At the r2SCAN+D4 level, a two-dimensional crystal of InGaS2 (remark: doubtful) shows an electron affinity of 4.36 eV.